First-principles data

[RPBE//rev-vdW-DF2] reaction Ru(cod)(CO)3* → Ru(CO)3* + cod* on Ru(0001), cod: 1,5-cyclooctadiene (remark: a ligand is bound by another atom than usual): activation energy from the adsorbed reactant = 2.21 eV